When the (11-20) surface of TiCu [P-6m2] (5.3 Å film) is calculated with PBEsol, the mean distance to the nearest neighbour is 2.463 Å, the distance between the film's outermost nuclei is 4.121 Å and the shortest distance between two atoms is 2.385 Å. When the (11-20) surface of CdGeN2 (cadmium germanium nitride) [P3m1] (thickness t = 8.2 Å) is calculated with PBEsol, the mean distance to the nearest neighbour is 1.912 Å, the distance between the film's outermost nuclei is 7.292 Å and the shortest distance between two atoms is 1.742 Å. When the (100) surface of LiGaS2 (lithium gallium sulfide) [Pna21] (thickness t = 9.8 Å) is calculated with PBEsol, the mean distance to the nearest neighbour is 2.263 Å, the distance between the film's outermost nuclei is 8.166 Å and the shortest distance between two atoms is 2.195 Å. We ran PBE+D3(BJ) on a nanosheet of TaLuS2Se2 [Pm] (number of layers: 2) and found that its mean distance to the nearest neighbour is 2.525 Å, its height between the outermost atoms is 8.934 Å and its mean spacing of the layers is 5.853 Å. We ran PBE on the (100) surface of Sr2PdO3 [Immm] (3.6 Å film) and found that its mean distance to the nearest neighbour is 2.150 Å, its distance between the film's outermost nuclei is 2.360 Å and its shortest distance between two atoms is 2.056 Å. When the (110) surface of NbP (niobium monophosphide) [I41md] (thickness t = 3.5 Å) is calculated with PBEsol, the mean distance to the nearest neighbour is 2.443 Å, the distance between the film's outermost nuclei is 2.768 Å and the shortest distance between two atoms is 2.422 Å. When ilmenite magnesium metastannate(11-20) (thickness t = 10.7 Å) is calculated with PBE, the mean distance to the nearest neighbour is 2.032 Å, the distance between the film's outermost nuclei is 10.10 Å and the shortest distance between two atoms is 1.924 Å. When NaCl-type lanthanum monoantimonide(001) (thickness t = 16.4 Å) is calculated with PBE, the mean distance to the nearest neighbour is 3.236 Å, the distance between the film's outermost nuclei is 13.18 Å and the shortest distance between two atoms is 3.181 Å.